DFT results

When a (0001)-oriented film of Mg₂Sc₃Pd₄ (~9 Å thick, indexed on the ordered crystal's axes) is calculated with HSEsol, the electron work function is 2.90 eV.